First-principles data

B2NP (P3m1), +2% biaxial strain in the (11-20) plane, other dimensions held; GW (G₀W₀@PBE); calculated direct gap Eg,dir 1.603 eV